Simulation summary

harmonic transition-state theory on RPBE//rev-vdW-DF2 gives CH₃CH₂I* dissociation to CH₂CH₂I* + H* on CH₂CHCH₂/Ru(0001) with 2.9 CH₂CHCH₂ species/nm² (1.02 nm² cell) (remark: any barrier to entering the layer is left out) a log10 of the reaction probability per collision from the gas (300 °C, if the layer doesn't block it) of -16.6.